Simulation summary

Formula & System & Functional & Remark & Result \\
\hline
hydroxylated (-111) surface of monoclinic HfO2 with 2.3 terminal and 2.3 bridging OH groups per nm² & surface Hf atom (bonded to 6 O, and to O of the adsorbate; 1.8 Å below the adsorbate-free surface's top heavy atom) beside intact adsorbed tBuCOOH, adsorption density 0.76 nm⁻² & HSE06 ΔSCF on r2SCAN+rVV10 geometries & its lab check passed, but had no case like this; its calibration, in a metal, may not carry over; at best metastable, as a reacted form is lower; less sure for a transition metal in a compound & Hf 4f7/2 BE (vs. E_vac of the adsorbate-free surface, one-point calibration to experiment) 21.54 eV \\
Cl migration along a Σ3 [1-10](111) symmetric tilt boundary of bcc-W & - & RPBE & the same calculation in r2SCAN missed its lab check & Ea along [1-10], with any defect formation energy included 1.47 eV; Ea along [11-2], with any defect formation energy included 1.47 eV; activation energy difference relative to bulk diffusion, along the easiest direction -2.40 eV; difference between grain-boundary and bulk activation energies plus segregation energy (lowest-barrier direction) -4.40 eV \\
gas-phase dissociative ionization e⁻ + BF3(NCMe) → BF3⁺ + MeCN + 2 e⁻ & NCMe: acetonitrile & r2SCAN-D4//ωB97X-D3(BJ) & not checked against measurements & 0 K thermochemical threshold energy 15.15 eV \\
decomposition of surface-bound HCOOH to surface-bound HCOO and H on Rh(111) with 4.0 coadsorbed CH3C per nm² & surface cell area 1.01 nm² & harmonic transition-state theory on RPBE//rev-vdW-DF2 & - & log10 k_fwd (s⁻¹) at 200 °C 11.3; log10 k_fwd (s⁻¹) at 300 °C 11.6; log10 k_fwd (s⁻¹) at 400 °C 11.8; log10 of the site-normalized backward rate constant in s⁻¹ at unit coverages, 300 °C 8.3 \\